{"compound": "monoclinic HfO2", "space_group": "P21/c", "system": "Si on Hf's site next to Sn on Hf's site, charge -2", "method": "r2SCAN meta-GGA", "partial charge q from Bader analysis of one O atom 3.0 Å away from the defect center, the higher in signed value of 2 types there [e]": -1.30, "net Bader charge of one oxygen atom located 3.1 Å from the centre of the defect [e]": -1.35, "net Bader charge of one oxygen atom located 3.7 Å from the centre of the defect [e]": -1.32, "net Bader charge of one hafnium atom located 3.8 Å from the centre of the defect [e]": 2.61, "O Bader charge averaged over 2 atoms located 3.8 Å from the center of the defect [e]": -1.31, "net Bader charge of one oxygen atom located 3.9 Å from the centre of the defect [e]": -1.30}
{"compound": "otherwise H-covered Si(001) with a (2×1) reconstruction", "system": "reaction SiCl4(g) → SiCl3* + Cl* (dissociative adsorption; SiCl3 goes to the Ge atom and Cl to the Si atom) at the two atoms of one dimer (bare Si and bare Ge), in-plane supercell area 2.36 nm²", "method": "RPBE//r²SCAN+rVV10", "remark": "not checked against measurements", "adsorption energy before reaction, E(adsorbed) − E(separated) [eV]": 0.20, "overall reaction energy, from the separated reactants to the product [eV]": -1.24}
{"compound": "SiC adsorbate on Ir(111)", "method": "r²SCAN+rVV10//rev-vdW-DF2", "remark": "the same calculation in rev-vdW-DF2 missed its lab check", "reaction energy to form it from the gases CH4, SiH4 and H2 [eV]": 0.41}
{"compound": "diamond cubic Si", "space_group": "Fd-3m", "system": "Au on Si's site next to interstitial O, charge -1, Cs symmetry, local vibrational mode: the highest of 2, an asymmetric Si-O-Si stretch", "method": "HSE06 at r²SCAN's lattice", "harmonic mode frequency ω (64-site supercell, Brillouin zone sampled at one point) [cm⁻¹]": 1104}
{"compound": "a-InGaZnO4", "system": "In atom (bonded to 5 O; 3.64 Å from the defect) at interstitial H (charge +1; as a hydroxyl; nearest metals Zn at 2.3 Å, In at 2.5 Å, In at 2.6 Å, Ga at 2.8 Å and Zn at 3.0 Å)", "method": "r2SCAN meta-GGA", "remark": "not checked against measurements; a learned potential made the glass; without the cell's charged background, about 0.2 eV higher per unit of positive charge; with the core hole its sign may differ", "In 1s BE shift (initial state only) vs. mean In BE of the defect-free film [eV]": 0.11, "initial-state indium 1s core-electron binding energy minus that of the same atom without the defect [eV]": -0.01}
{"compound": "gas-phase reaction HCHO → CO + H2", "method": "ωB97M(2)//PBE0-D3(BJ)", "remark": "the same calculation in ωB97M-V missed its lab check on main-group barriers", "transition-state enthalpy relative to reactants at 298 K, one step [kJ mol⁻¹]": 351.2}
{"compound": "Na atom dissolved interstitially in amorphous Y2O3", "system": "Fermi energy at midgap", "method": "PBEsol on r²SCAN geometries", "remark": "not checked against measurements; a learned potential made the glass", "energetically favoured charge state [e]": 1}
{"compound": "gas-phase dissociative ionization e⁻ + Se(SiMe3)2 → Se(SiMe3) + SiMe3⁺ + 2 e⁻", "method": "r²SCAN-D4//ωB97X-D3(BJ)", "remark": "not checked against measurements", "0 K thermochemical threshold energy [eV]": 9.70}
{"compound": "Cl substituting for Si at the coincidence interface of B20 CoSi(001) with Ti-terminated TiN(111)", "system": "one solute atom per 1.15 nm², matched at 6:15 surface cells, rotated by 0°, TiN strained by 1.5% and -2.4%", "method": "r2SCAN meta-GGA", "remark": "not checked against measurements; an idealized interface, with no sites tried inside the TiN; may not be fully relaxed; the host has moments that may be an artifact; the interface was relaxed in a higher electronic state", "energy change on moving the solute from a substitutional site in bulk CoSi to the most stable segregation site [eV]": -2.75}
{"compound": "antipolar o-Hf0.5Zr0.5O2 (Pbca) with Ge substituted at 6.25% of the cation sites", "system": "fully relaxed, single Hf15Zr15Ge2O64 SQS", "method": "r²SCAN+rVV10", "average Bader charge of Ge [e]": 2.49, "average Bader charge of Hf [e]": 2.73, "average Bader charge of Zr [e]": 2.69, "average Bader charge of O [e]": -1.35}
{"compound": "amorphous phase of In-Ga-Zn-O with 2:1:1 cation stoichiometry", "system": "O atom (bonded to 1 In, 1 Ga and 2 Zn; 2.36 Å from the defect) at an O vacancy (charge 0; the missing O was bonded to 2 In and 2 Zn; nearest metals In at 1.3 Å, In at 1.8 Å, Zn at 2.3 Å, Zn at 2.7 Å and Ga at 3.5 Å)", "method": "HSE06 on r²SCAN geometries", "remark": "such values missed their lab check; a learned potential made the glass; includes a lasting rearrangement of the glass", "¹⁷O quadrupolar coupling constant C_Q [MHz]": -3.27}
{"compound": "lead impurity at the CSL Σ5 (310)[001] symmetric tilt boundary in fcc copper", "system": "Γ = 1/0.81 atoms/nm²", "method": "r2SCAN meta-GGA", "remark": "this method missed its lab check", "energy change on moving the solute from a substitutional site in bulk Cu to the most stable segregation site [eV]": -1.39}
{"compound": "otherwise bare GaN(10-10) with its in-plane lattice constants changed by +3.0%", "system": "reaction NH3(g) + CH3* → NH2* + CH4(g) (exchange with a surface group; the molecule's H atom bonds to the surface group's C atom, and the rest of the molecule stays on the surface) at a surface Ga atom, co-adsorbed H on an adjacent N, slab supercell with 1.40 nm² surface area per side", "method": "rev-vdW-DF2//r²SCAN+rVV10", "remark": "not checked against measurements", "activation energy from the adsorbed state [eV]": 1.55, "E_TS − E(separated reactants) [eV]": 0.12, "ΔE‡_rev (adsorbed products) [eV]": 0.27, "ΔE‡_overall, largest rise from any state to a subsequent one, desorption step included [eV]": 1.55}
{"compound": "amorphous In-Ga-O with In:Ga = 2:1", "system": "O atom (bonded to 3 In and 1 Ga; 2.97 Å from the defect) at an O vacancy holding two H (charge +2; as one H on metal and a hydroxyl; the missing O was bonded to 4 In; nearest metals In at 2.1 Å, In at 2.2 Å, In at 2.3 Å, In at 2.6 Å and In at 3.6 Å)", "method": "LAK on r²SCAN geometries", "remark": "such values missed their lab check; a learned potential made the glass", "¹⁷O quadrupolar coupling constant C_Q [MHz]": 2.03}
{"compound": "pristine W(100)", "system": "one impact of a neutral 25 eV He atom, perpendicular impact on a slab at 0 K, lateral offsets of 1.18 Å from an uppermost W and 1.37 Å from W lying 1.5 Å below the top, depth positive below the highest host atom", "method": "r²SCAN molecular dynamics", "remark": "one trajectory, not a mean", "nearest-neighbor distance of the projectile at t = 0.4 fs [Å]": 3.48, "nearest-neighbor distance of the projectile at t = 2.2 fs [Å]": 2.88, "nearest-neighbor distance of the projectile at t = 4.1 fs [Å]": 2.30, "nearest-neighbor distance of the projectile at t = 6 fs [Å]": 1.78, "nearest-neighbor distance of the projectile at t = 8 fs [Å]": 1.38, "nearest-neighbor distance of the projectile at t = 10.1 fs [Å]": 1.37}
{"compound": "C_i near the SiO2/4H-SiC interface on the polar c-plane faces", "system": "6.8 Å into the 4H-SiC from interface 1, the Si face, (0001), of 4H-SiC against SiO2, bonded to 1 C + 2 Si at charge +2, bonded to 1 C + 3 Si at charge -2", "method": "HSE06 hybrid DFT", "remark": "one site in one model", "total spin moment in charge state +1 [Bohr magnetons]": 1, "d_min of the C atom (bond to C, q = +1) [Å]": 1.309, "Q(C) from IAO analysis, charge state +1 [e]": -0.44, "Hirshfeld spin on the main spin-bearing atom, C, q = +1 [Bohr magnetons]": 0.29}
{"compound": "hydroxylated α-quartz SiO2(0001) surface with a geminal silanol density of 9.7 OH/nm²", "system": "etch step (*O)2Si(OH)2 + HF(g) + HF(g) → (*O)2SiF(OH) + HF(g) + H2O(g) (HF replacing OH, with a second HF as the proton's relay), 1.44 nm² slab cell", "method": "transition-state theory on RPBE//r²SCAN+rVV10", "remark": "r2SCAN+rVV10 missed its lab check on barriers; the products lie above the transition state", "log10 of the rate coefficient in s⁻¹ for crossing the activation barrier from the adsorbed state, 25 °C": -2.0, "log10 of the rate coefficient in s⁻¹ for crossing the activation barrier from the adsorbed state, 250 °C": 3.8, "log10 of the rate coefficient in s⁻¹ for crossing the activation barrier from the adsorbed state, 600 °C": 6.8}
{"compound": "cubic Ge", "space_group": "Fd-3m", "system": "Ge-site As at the (111) ISF, defect charge +1, its bulk site taken as zero", "method": "HSE06 on r²SCAN geometries (VASP)", "remark": "not checked against measurements", "E_seg (hexagonal stacking, 0.4 Å from the fault midplane) [eV]": -0.026, "E_seg (hexagonal stacking, 2.9 Å from the fault midplane) [eV]": -0.012}
{"compound": "gaseous TiCp(OMe)3⁻", "system": "doublet, anion of: (cyclopentadienyl)trimethoxotitanium", "method": "ωB97X-D3(BJ)", "Hirshfeld charge on Ti [e]": 0.42, "Hirshfeld charge on the Cp ligand [e]": -0.34, "q_min (Hirshfeld, one OMe ligand) [e]": -0.37, "most positive Hirshfeld partial charge on a single methoxide ligand [e]": -0.36, "Hirshfeld N_α − N_β for the Ti atom": 0.87, "Cp spin population (Hirshfeld)": 0.06}
{"compound": "orthorhombic Si2N2O", "space_group": "Cmc21", "system": "Sn atom occupying a Si lattice site, total magnetization (μB): 1 for q = -1, 0 for q = -2", "method": "DD-r²SCAN", "remark": "one charge is never the lowest (negative U)", "mass-weighted lattice relaxation ΔQ between the -1 and -2 charge states [amu^½ Å]": 5.29, "peak atomic displacement for the -1/-2 charge-state pair [Å]": 0.80}
{"compound": "gas-phase dissociative electron attachment e⁻ + TiH(NHMe)3 → Ti(NHMe)3⁻ + H", "method": "B2GP-PLYP-D3(BJ)//ωB97X-D3(BJ)", "remark": "not checked against measurements; a ground state's spin is unsure", "0 K thermochemical threshold energy [eV]": 2.99}
{"compound": "the reaction AlH3I* → AlH2I* + H* on Al-terminated Al3Ti(110)", "method": "optB88-vdW//rev-vdW-DF2", "remark": "this method puts whole depositions too far uphill", "reaction energy at infinite separation of the adsorbed species [eV]": -0.10}
{"compound": "*Ti(NH3)F → *Ti(NH2)F + *H on the N/Ti-terminated TiN(100) facet", "method": "harmonic transition-state theory on RPBE//rev-vdW-DF2", "200 °C forward rate constant, log10(k/s⁻¹)": 7.4, "300 °C forward rate constant, log10(k/s⁻¹)": 8.2, "400 °C forward rate constant, log10(k/s⁻¹)": 8.8, "log10 of the site-normalized backward rate constant in s⁻¹ at unit coverages, 300 °C": 1.6}
{"compound": "cubic diamond (C)", "system": "H on a lattice site, q = 0, 1 unpaired e⁻, off-site H, n_def = 1 × 10²⁰ cm⁻³", "method": "PBEsol (partly with r²SCAN force constants) + T-matrix and Boltzmann transport", "remark": "the same calculation in r2SCAN missed its lab check; leaves out scattering by the defect's spin or reorientation; from a small supercell, whose images affect the defect strongly", "lattice thermal conductivity (T = 300 K, boundary mean free path Λ_b = 20 nm) [W m⁻¹ K⁻¹]": 61.4, "lattice thermal conductivity (T = 300 K, boundary mean free path Λ_b = 100 nm) [W m⁻¹ K⁻¹]": 151, "lattice thermal conductivity (T = 300 K, boundary mean free path Λ_b = 1000 nm) [W m⁻¹ K⁻¹]": 272}